We ran r2SCAN on Ba3Ti2O7 (barium titanium oxide) (space group Fmm2) and found that its formation energy per atom is -3.33 eV per atom.

When La11CeAu12Bi16 intermetallic (space group P-4) is calculated with HSEsol, the formation energy per atom is -0.98 eV per atom.

We ran r2SCAN on calcium titanium trioxide (space group R-3) and found that its formation energy per atom is -3.40 eV per atom. As measured, CaTiO3 (β) has a formation enthalpy of -1660.6 kJ/mol (298 K).

We ran r2SCANh on Cu24P8TeSe16S15 (space group P1) and found that its formation energy per atom is -0.30 eV per atom.